First-principles data

compound, case, method, remark, shortest Se-Co bond length between adsorbate and surface [Å]
H2Se adsorbed on the clean Co(0001) surface, "molecular adsorption, coverage 1.19 nm⁻²", rev-vdW-DF2, "at best metastable, as a reacted form is lower in r2SCAN+rVV10", 2.39